Computed values

Compound & Symmetry & Case & experiment & Method & Remark & Result \\
\hline
Ta & Im-3m & substitutional Hf dopant, 6.25% Hf substitution & - & r2SCAN meta-GGA & - & lattice constant a 3.322 Å; mean distance from the doped site to its 8 nearest neighbours 2.918 Å; change in volume per atom 1.220 % \\
Cd$_{2}$HgSeTe$_{2}$ & P3m1 & - & - & DFT (PBEsol) & without LO-TO splitting & highest zone-center phonon 165 cm-1 \\
Mo$_{6}$C$_{5}$ & C2/m & - & - & MACE-MPA-0 (machine-learned potential) & - & lowest optical phonon at the zone centre (negative if imaginary) 105.1 cm⁻¹ \\
TlIn & R-3m & - & - & DFT (PBE) & - & lattice constant a 3.458 Å; lattice constant c 16.97 Å; density 9.048 g/cm³; mean distance to the nearest neighbour 3.458 Å; shortest distance between two atoms 3.458 Å \\
TaMoSe4 & P-6m2 & neutral Cu interstitial, 24-atom cell, from the pure elements & - & r2SCAN+rVV10 & - & formation energy 0.12 eV \\
NaBiSe$_{2}$ (11-20) & R3m & film 7.4 angstroms in thickness & - & DFT (PBE) & doubtful: it includes the strain energy of another functional's geometry & surface energy 0.15 J/m2 \\
MoSSe & C2/m & sheet, 2L & - & r2SCAN+rVV10 & - & electron affinity 4.19 eV \\
rutile-type SiO$_{2}$ (001) & - & film 4.0 angstroms in thickness & SiO2 (phase not stated): electron affinity = 0.9 eV & DFT-LDA & - & electron affinity 5.11 eV \\
Ba$_{10}$InAl$_{10}$Bi & Pmm2 & - & - & r2SCAN meta-GGA & - & formation energy -0.44 eV/atom \\
YCI & C2/m & sheet, 1L nanosheet & - & PBE+rVV10L & - & density of states within about 0.2 eV of the Fermi level 0.280 states/eV per atom \\
MgCdZn$_{2}$Se$_{2}$S$_{2}$ & Cm & - & - & DFT-LDA & - & electron effective mass 0.13 m_e \\
Bi$_{2}$ScSbSe$_{2}$Te$_{4}$ & - & neutral Te vacancy defect (next to 3 Bi, 2 Sb and 1 Sc) in a sheet, simulation box of 20 atoms & - & DFT (PBE) & doubtful & work function 4.81 eV \\
Zr5CN4 & C2/m & neutral Zr vacancy (next to 6 N), 30-atom cell & - & optB88-vdW & - & density of states within about 0.4 eV of the Fermi level 0.246 states/eV per atom \\
Sn$_{5}$Ge$_{3}$Si$_{2}$ & Cm & - & - & rSCAN & - & density of states within about 0.4 eV of the Fermi level 0.054 states/eV per atom \\
LiAlS$_{2}$ & I-42d & - & - & PET-OMAD-S (machine-learned potential) & - & formation energy -1.28 eV/atom \\
ScAl2N3 & P-3m1 & neutral H interstitial, 36-atom cell & - & DFT (PBE) & doubtful: the moment doesn't fit the electron count, so bands are partly filled on this k-mesh & net spin moment of the cell 0.883 μB; largest spin moment on one atom 0.129 μB \\